| formula | symmetry | system | functional | remark | result |
|---|---|---|---|---|---|
| the gas-phase insertion RhCl3 + GeH2 → Rh(GeH2Cl)Cl2 | - | - | ωB97M-V//ωB97X-D3(BJ) | this method missed its lab check on activation energies; a ground state's spin is unsure | enthalpy of the singlet transition state for step 2 of 2 relative to the separated reactants at 298 K -314.7 kJ mol⁻¹ |
| Al replacing Si at the NiSi2(111)/α-quartz SiO2(0001) coincidence interface (Si-terminated NiSi2, O-terminated SiO2) | - | solute on the most compressed Si site, one per 0.88 nm², 7:4 cell match, 19.1° rotation, SiO2 strain 2.4% and 2.4% | DFT (r2SCAN) | not checked against measurements; an idealized interface, with no sites tried inside the SiO2; the partner has distorted | energy of the segregated solute minus that of the solute on a substitutional site in bulk NiSi2 -0.19 eV |
| low-cristobalite SiO2 (101) facet terminated by single silanols at 4.9/nm² | - | surface O atom (bonded to Si, and to Hf of the adsorbate; 0.3 Å below the adsorbate-free surface's top heavy atom) beside the adsorbed product of the step O-Hf(NEt2)3* + H → O-Hf(NEt2)2* + HNEt2 (earlier: Hf(NEt2)4 binds at O-H and loses NEt2 as HNEt2), surface coverage 0.61 nm⁻² | HSE06 ΔSCF on r2SCAN+rVV10 geometries | its lab check passed, but had no case like this; the product may have lower forms | O 1s BE (vs. E_vac of the adsorbate-free surface, one-point calibration to experiment) 536.31 eV; O 1s core-level shift with respect to the substrate line -1.64 eV |
| monoclinic HfO2(-111), initially bare, with O replaced by 2 Cl at 5.3 per nm² | - | recoil ejection of HfCl2 from the surface, outward-normal kick to the whole HfCl2 group incl. shared ligands, 4 Hf-O and 2 Cl-Hf bonds to the surface, Hf 5.73 Å below the highest atom, 1.31 nm² cell, 0 K | r2SCAN+rVV10 on r2SCAN geometries | not checked against measurements | ΔE for removal of neutral HfCl2 to infinity (all atoms frozen) 18.86 eV |
| O vacancy near the interface of orthorhombic HfO2(100) on amorphous SiO2 | - | z = 1.9 Å into a-SiO2 (z = 0 at interface 1), bonding neighbors: 2 Si | HISS | one site in one model; the defect moves or rebonds away from this site; not converged with the cell's size; the same calculation in HSE06 missed its lab check | (+2/0) charge transition level above the VBM of orthorhombic HfO2 2.89 eV |
| PtAl2 | Fm-3m | Ga on Pt's site | optB86b-vdW on r2SCAN geometries | not checked against measurements | dissolution energy of Ga with elemental bulk Ga and Pt as reference states 2.18 eV |
| Mo(CO)6 adsorbate on a tetragonal MoSi2(112) slab with Si termination and a pre-existing H adlayer of 4.8 atoms nm⁻² | - | A = 1.65 nm² | RPBE//rev-vdW-DF2 | the same calculation in rev-vdW-DF2 missed its lab check on clean surfaces; an adsorbed state may be short-lived; it binds differently on the clean surface | ΔΔE_ads vs. clean surface (positive = weaker binding) -0.73 eV |
| gaseous CH2FCF2 | - | name: 1,1,2-trifluoroethyl radical | G0W0@ωB97X-D3(BJ)//ωB97X-D3(BJ) | not checked against measurements | binding energy of the occupied level numbered 1 from the HOMO, degenerate sets counted once 10.0 eV; binding energy of the occupied level numbered 2 from the HOMO, degenerate sets counted once 14.0 eV; binding energy of the occupied level numbered 3 from the HOMO, degenerate sets counted once 14.2 eV; binding energy of the occupied level numbered 4 from the HOMO, degenerate sets counted once 16.0 eV; binding energy of the occupied level numbered 5 from the HOMO, degenerate sets counted once 16.4 eV; binding energy of the occupied level numbered 6 from the HOMO, degenerate sets counted once 16.7 eV |